Computed values

When the Al_C–N_C complex in cubic C (Fd-3m, No. 227) (charge -1, spin 1/2, about Cs symmetry, nucleus: C with 4 C at 1.52 to 1.56 Å, 4.17 Å from the atom with the most spin, mean of 2 alike) is calculated with hybrid DFT (HSE06), the isotropic ¹³C hyperfine coupling constant is 13.1 MHz, the dipolar ¹³C hyperfine coupling constant T (A∥ = a_iso + 2T) is 0.95 MHz, the N↑ − N↓ in the atom's Voronoi cell is 0.009 electrons, the site-projected net spin of s character (PAW sphere) is 0.002 electrons and the p-projected spin magnetization within the atom's PAW sphere is 0.003 electrons. When the S_C–Ti_Si complex in 4H-SiC (4H polytype, charge 0, spin 1, on the quasi-cubic site of C and the quasi-cubic site of Si, about C3v symmetry, nucleus: C with 3 Si at 1.81 to 1.83 Å and 1 Ti at 2.06 Å, 2.06 Å from the atom with the most spin, mean of 3 alike) is calculated with hybrid DFT (HSE06), the isotropic ¹³C hyperfine coupling constant is -6.75 MHz, the dipolar ¹³C hyperfine coupling constant T (A∥ = a_iso + 2T) is 1.32 MHz, the N↑ − N↓ in the atom's Voronoi cell is 0.037 electrons, the site-projected net spin of s character (PAW sphere) is -0.002 electrons and the p-projected spin magnetization within the atom's PAW sphere is -0.001 electrons.